DFT results

Calculations on Li2MnZrSe4 (space group P2/m) (spins alternating (100) planes) with HSE06 yield a largest spin moment on one atom of 4.487 μB.
With LDA, we obtain for C₄H₁₂Br₄FeAs (space group F-43m) a largest spin moment on one atom of 3.622 μB.
With HSE06, we obtain for Ba2MnSe4 (space group Fmmm) (-1% uniaxial strain along [100]) (remark: not the ground state) a largest spin moment on one atom of 3.833 μB.
With HSEsol, we obtain for PbCrF₆ (space group R-3m) a largest spin moment on one atom of 2.014 μB.
With r2SCAN, we obtain for Sr₂CrTaO₆ (space group P4/mbm) (ferromagnetic (100) planes stacked antiferromagnetically) a largest spin moment on one atom of 2.722 μB and an energy relative to the ferromagnetic start of -126.3 meV per Cr atom.
Calculations on Eu₂MnH₆ (space group P-3m1) with HSE06 yield a largest spin moment on one atom of 6.811 μB.
Calculations on CrAl (space group Fd-3m) with LDA yield a largest spin moment on one atom of 0.500 μB.
Calculations on MnGa₂S₄ (space group P-3m1) with HISS (remark: not the ground state) yield a largest spin moment on one atom of 4.572 μB.
Calculations on RuGaO3 (space group R-3) with HSE06 yield a largest spin moment on one atom of 0.889 μB.
With r²SCAN+D3(BJ), we obtain for MgIrF₆ (space group R-3) a largest spin moment on one atom of 0.600 μB.
Calculations on VSSe (space group Cm) (in the unit cell of MoSSe) with r²SCAN+D3(BJ) yield a largest spin moment on one atom of 1.109 μB.
Calculations on PuIn₃ (space group P4/mmm) (+2.4% biaxial strain in (001), no Poisson relaxation) with HSE06 (remark: not the ground state; doubtful: the result may have an error that comes from the set-up or the analysis) yield a largest spin moment on one atom of 4.993 μB.